DFT results

We ran PET-MAD-S 1.6 (machine-learned potential) on hexagonal Ba₂PtAuAs₂ (barium platinum gold arsenide) [No. 187] (+1.5% equibiaxial strain in (11-20)) and found that its energy relative to the unstrained cell is 3.494 meV/atom and its mean in-plane stress, positive in tension is 1.345 GPa. We ran GFN1-xTB (tight binding) on monoclinic NbTi₃O₈ (niobium titanium oxide) [No. 12] (-1.2% equibiaxial strain in (100)) and found that its energy relative to the unstrained cell is 1.771 meV/atom and its mean in-plane stress, positive in tension is -2.700 GPa. When MnCoNi6 [P4/mmm] (+0.8% biaxial strain in the (001) plane) is calculated with MEAM (force field), the energy relative to the unstrained cell is 0.979 meV/atom and the mean in-plane stress, positive in tension is 1.738 GPa. We ran CHGNet 0.3.0 (machine-learned potential) on a sheet of In3Se2S (+1% biaxial strain in its plane) and found that its energy relative to the unstrained cell is 0.654 meV/atom and its mean in-plane stress, positive in tension is 0.296 N/m. When MgSiAs2O8 [Amm2] (+2% uniaxial strain along [010], other dimensions held) is calculated with PBEsol, the energy relative to the unstrained cell is 3.420 meV/atom and the uniaxial stress, positive in tension is 5.181 GPa. We ran PBE on triclinic ordered Na₀.₅Li₀.₅CuO₂ [No. 2] (+1% equibiaxial strain in (010)) and found that its energy relative to the unstrained cell is 0.588 meV/atom and its mean in-plane stress, positive in tension is 1.114 GPa. We ran HSE06 on trigonal AlBaSiH [No. 156] (-2.4% equibiaxial strain in (0001)) (remark: doubtful: it includes the strain energy of another functional's geometry) and found that its energy relative to the unstrained cell is 17.11 meV/atom. When SnGe [F-43m] (-1% biaxial strain in the (110) plane) is calculated with PET-OMat-S (machine-learned potential), the energy relative to the unstrained cell is 1.811 meV/atom and the mean in-plane stress, positive in tension is -0.985 GPa. When cubic AlCs₃F₆ (uniaxial strain ∥ [110]: -1%) is calculated with PET-MAD-S 1.6 (machine-learned potential), the energy relative to the unstrained cell is 0.158 meV/atom and the uniaxial stress, positive in tension is -0.254 GPa. When tetragonal HfSn₃Se₈ (hafnium tin selenide) [No. 121] (+1.5% equibiaxial strain in (001)) is calculated with PET-OMAD-S (machine-learned potential), the energy relative to the unstrained cell is 3.630 meV/atom and the mean in-plane stress, positive in tension is 1.538 GPa. We ran MACE-MPA-0 (machine-learned potential) on Ni2GeSi [Pmc21] (+1% biaxial strain in the (010) plane) and found that its energy relative to the unstrained cell is 1.675 meV/atom and its mean in-plane stress, positive in tension is 2.057 GPa. We ran SevenNet-0 (machine-learned potential) on rhombohedral NiCO₃ [No. 167] (+1% equibiaxial strain in (0001)) and found that its energy relative to the unstrained cell is 1.601 meV/atom and its mean in-plane stress, positive in tension is 2.765 GPa. When orthorhombic ordered Ga₀.₅Al₀.₅P₀.₅As₀.₅ [No. 25] (+1% equibiaxial strain in (001), other strain components zero) is calculated with MACE-MPA-0 (machine-learned potential), the energy relative to the unstrained cell is 2.459 meV/atom and the mean in-plane stress, positive in tension is 1.748 GPa. We ran PBEsol on a sheet of PbO (+0.5% uniaxial strain along a shortest lattice vector) and found that its energy relative to the unstrained cell is -0.009 meV/atom and its uniaxial stress, positive in tension is -0.010 N/m. When trigonal ordered WSe₁.₂₅Te₀.₇₅ [No. 156] (-0.75% equibiaxial strain in (0001)) is calculated with PBE+D3(BJ), the energy relative to the unstrained cell is 1.625 meV/atom and the mean in-plane stress, positive in tension is -1.574 GPa. We ran PET-OMAD-S (machine-learned potential) on AlN [F-43m] (+1.6% biaxial strain in the (110) plane, other dimensions held) and found that its energy relative to the unstrained cell is 7.742 meV/atom and its mean in-plane stress, positive in tension is 7.205 GPa. We ran HSE06 on GeSn5N8 [Pm] (+3% biaxial strain in the (001) plane) (remark: doubtful: it includes the strain energy of another functional's geometry) and found that its energy relative to the unstrained cell is 24.07 meV/atom. When WS2 [P63/mmc] (-1.2% biaxial strain in the (0001) plane) is calculated with GFN1-xTB (tight binding), the energy relative to the unstrained cell is 3.772 meV/atom and the mean in-plane stress, positive in tension is -3.010 GPa. When monoclinic ordered Ga₀.₅Al₁.₅O₃ [No. 8] (+1% equibiaxial strain in (100)) is calculated with PET-MAD-S 1.6 (machine-learned potential), the energy relative to the unstrained cell is 1.663 meV/atom and the mean in-plane stress, positive in tension is 2.837 GPa. We ran rigid-ion Morse (force field) on orthorhombic TiSi₂O₆ [No. 21] (-1% equibiaxial strain in (001)) and found that its energy relative to the unstrained cell is 1.156 meV/atom and its mean in-plane stress, positive in tension is -1.195 GPa. When a two-dimensional structure of WSSe (strained -1.5% along both in-plane axes) is calculated with GFN1-xTB (tight binding), the energy relative to the unstrained cell is 5.758 meV/atom and the mean in-plane stress, positive in tension is -2.084 N/m. When rock-salt MgTe (+1.5% equibiaxial strain in (001), other strain components zero) is calculated with WC, the energy relative to the unstrained cell is 4.154 meV/atom and the mean in-plane stress, positive in tension is 1.698 GPa. We ran SevenNet-0 (machine-learned potential) on cubic Mn-Ga compound MnGa₄ [No. 229] (uniaxial strain ∥ [111]: -3%) and found that its energy relative to the unstrained cell is 4.511 meV/atom and its uniaxial stress, positive in tension is -2.858 GPa. We ran SevenNet-l3i5 (machine-learned potential) on tetragonal scheelite VBiO₄ (uniaxial strain ∥ [110]: +0.75%) and found that its energy relative to the unstrained cell is 0.296 meV/atom and its uniaxial stress, positive in tension is 0.966 GPa.